First-principles data

compound & symmetry & system & functional & remark & result \\
\hline
Fe$_{4}$AlSi$_{3}$ & P4/mmm, tetragonal & substitutional In on the Al site, sublattice concentration 1/4 & LDA & doubtful: it includes the strain energy of another functional's geometry & substitution energy E$_{sub}$ 3.18 eV \\
Ti$_{5}$MoMn$_{6}$ & Immm, orthorhombic & (001) slab, d$_{slab}$ = 6.2 Å & PBEsol+DMFT & - & calculated electronic band gap 0.00 eV \\
AgTaO$_{3}$ (silver tantalate) & P4/mbm, tetragonal & (101) slab, d$_{slab}$ = 4.8 Å & PBEsol & doubtful: the cells may differ in a second way, such as a distortion that only some of them made, so their differences needn't come from the stated change & VBM depth below vacuum 6.29 eV \\
MnIr$_{3}$Al$_{2}$ & P$\bar{3}$m1, trigonal & (10$\bar{1}$0) slab, d$_{slab}$ = 3.7 Å & MACE-MPA-0 (machine-learned potential) & - & surface energy 2.30 J m⁻² \\
kesterite-type Cu$_{2}$ZnGeTe$_{4}$ & - & substitutional Cr on the Ge site, sublattice concentration 1/4 & r²SCAN+rVV10 & doubtful: the moment doesn't fit the electron count, so bands are partly filled on this k-mesh & calculated HOMO-LUMO energy gap ΔE$_{HL}$ 0.000 eV \\
HfRhPdSn & F-43m & (110) surface, 9.2 Å film & r2SCAN & - & DOS within ~0.2 eV of E$_{F}$ 0.616 states/eV per atom \\
Fe4Rh5Cu & P4/mmm & (101) surface, 5.8 Å film & PBEsol & - & surface energy 2.61 J m⁻² \\
La$_{2}$Ni$_{2}$Sn & P4/mbm, tetragonal & (100) slab, d$_{slab}$ = 11.2 Å & optB86b-vdW & - & DOS within ~0.2 eV of E$_{F}$ 0.667 states/eV per atom \\
Sn3Ge4Te7 & Cm & - & PBEsol & - & lattice parameter a 7.413 angstrom; lattice parameter b 4.276 angstrom; lattice parameter c 25.10 angstrom \\
SrAgAl$_{2}$Si & Imm2, orthorhombic & (010) slab, d$_{slab}$ = 6.6 Å & r²SCAN+SOC & - & surface energy 0.95 J m⁻² \\
HfTaS3Se & Pm & sheet, 1 layer & HSE06+D3(BJ) & doubtful: it includes the strain energy of another functional's geometry & formation enthalpy -1.27 eV/atom \\
Y2Cu2O5 & C2/m & - & HSE06 & - & DOS within ~0.2 eV of E$_{F}$ 0.197 states/eV per atom \\
Hf5Ru4Co & P4/mmm & (110) surface, 9.1 Å film & PBEsol & - & vacuum work function 4.41 eV \\
LiH$_{2}$N & - & atomically thin sheet & v2-sregTM & - & calculated maximum gap around the Fermi energy 3.148 eV; calculated HOMO-LUMO energy gap ΔE$_{HL}$ 3.148 eV \\
Fe$_{3}$Co & P4/nmm, tetragonal & (100) slab, d$_{slab}$ = 4.2 Å & HSE06 & doubtful: it includes the strain energy of another functional's geometry & surface energy 2.40 J m⁻² \\
thallium hexachloroplatinate & Fm-3m, no. 225 & substitutional Br impurity at the Cl site (BrCl), 1 in 24 & PBEsol & - & calculated maximum gap around the Fermi energy 1.369 eV; calculated HOMO-LUMO energy gap ΔE$_{HL}$ 1.369 eV \\
La$_{8}$SnSb$_{3}$Te$_{4}$ & R$\bar{3}$m, rhombohedral & neutral antisite Sb on the Te sublattice (site 1 of 2), 32-atom supercell, elemental reference states & r2SCAN & - & formation enthalpy 0.69 eV \\
NaBe4As3 & P4/mmm & neutral As vacancy (4-fold site), 64-atom cell, from the pure elements & PBEsol & - & formation enthalpy 2.55 eV \\
Ta$_{3}$Pd$_{7}$Au$_{2}$ & I4/mmm, tetragonal & neutral Ta monovacancy (next to 12 Pd), 24-atom supercell & r2SCAN & - & average outward breathing displacement of the defect's nearest neighbours 0.014 angstrom; max. displacement of host atoms 0.071 angstrom \\
Y2ScIrGa3SnGe & Pm & - & HSE06 & - & formation enthalpy -0.87 eV/atom \\
Co3Ag3Cu & R3m & (11-20) surface, 6.7 Å film & LDA & - & vacuum work function 4.41 eV \\
PdCuZn$_{2}$ & P4/mmm, tetragonal & substitutional In on the Pd site, sublattice concentration 1/8 & HSE06 & doubtful & substitution energy E$_{sub}$ 1.99 eV \\
HfPt$_{2}$Si$_{2}$ & I4/mmm, tetragonal & (100) slab, d$_{slab}$ = 3.9 Å & PET-MAD-S 1.6 (machine-learned potential) & - & surface energy 1.40 J m⁻² \\
NbWMo$_{2}$Si$_{2}$Ge$_{6}$ & Imm2, orthorhombic & - & revTPSS & - & R(589 nm) 56.56 %; real refractive index (589 nm) 5.398; imaginary part of the refractive index at 589 nm 2.961; real refractive index (193 nm) 2.079; imaginary part of the refractive index at 193 nm 3.948 \\